DFT results

formula	symmetry	theory	result
Y2CoIn intermetallic	P4/mmm	r2SCAN meta-GGA	magnetic moment 0.25 μ_B/atom
lanthanum chromium carbide LaCr2C2	I4/mmm	r2SCAN meta-GGA	optical dielectric constant (real part, 633 nm) -4.8; dielectric loss factor ε″ at 633 nm wavelength 19
platinum zirconium silicide Pt2ZrSi	Cmcm	r2SCAN meta-GGA	avg. Bader vol. (Pt) 20.4 Å^3; avg. Bader vol. (Zr) 13.0 Å^3; avg. Bader vol. (Si) 10.6 Å^3
Y3Cu4In7 intermetallic	C2/m	r2SCAN meta-GGA	ε″ (interband, 3 eV) 16; ε″ (interband, 5 eV) 7.3
LiY6Al5 intermetallic	Cmmm	r2SCAN meta-GGA	CIELAB lightness 81; redness (a*) 0.00; CIELAB yellow-blue coordinate b* 3; C* (CIELAB color) 3
La2Pd3Ga4Ge	P-4m2	r2SCAN meta-GGA	optical dielectric constant (real part, 633 nm) -6.2; dielectric loss factor ε″ at 633 nm wavelength 17
SrAu3Zn intermetallic	I4mm	r2SCAN meta-GGA	optical dielectric constant (real part, 633 nm) -12; dielectric loss factor ε″ at 633 nm wavelength 17
sodium thallium manganese chloride Na2TlMnCl8	P-1	HSE06 hybrid DFT	calculated band gap 2.30 eV